First-principles data

| compound | space group | system | theory | remark | result |
|---|---|---|---|---|---|
| PtSrSi(111) slab | P213 | top layer 3 Sr, then 3 Pt and, on the other side, top layer 3 Si, then Pt | DFT-r2SCAN | - | average surface energy 1.25 J/m2; mean direction-averaged surface stress (tensile positive) 0.4 N/m |
| rhombohedral YOF | - | phosphorus interstitial migration, q=-1 | RPA+ on r2SCAN's orbitals | this method missed its lab check | activation energy for 3D migration 1.20 eV |
| beta-Ga2O3 | C2/m | Ge on Ga's site next to interstitial O | DFT-HSE06 | - | metastable E(+/0) - E_VBM 2.97 eV; metastable E_CBM - E(+/0) 1.22 eV; metastable E(0/−) - E_VBM 2.40 eV; metastable E_CBM - E(0/−) 1.78 eV |
| SnNiTe(001) slab | Pmn21 | top layer a half layer of Ni, then Te and, on the other side, top layer a half layer of Ni, then Sn | DFT-r2SCAN | - | average surface energy 0.77 J/m2; mean direction-averaged surface stress (tensile positive) 0.8 N/m |
| Sn2ZnMgAs4 | I-4 | magnesium-site lithium | r2SCAN+rVV10 with HSE06 band edges | - | E(0/−) - E_VBM 0.02 eV; E_CBM - E(0/−) 0.95 eV |
| PtNa2Se2 | Cmc21 | native sodium interstitial, at the allowed chemical potentials that minimize its formation energy | r2SCAN with HSE06 band edges | - | E_form (EF at midgap) 1.38 eV |
| InP | - | Ge migration by the vacancy mechanism, zinc-blende, on In's site, paired with a vacancy of In, charge -2 | DFT-HSE06 | this method missed its lab check | activation energy for 3D migration 2.78 eV |
| Sc2ZnSe4(100) slab | Fd-3m | top layer a half layer of Zn, then Sc2Se4, from the bulk band edges | DFT-r2SCAN | - | EA 5.37 eV |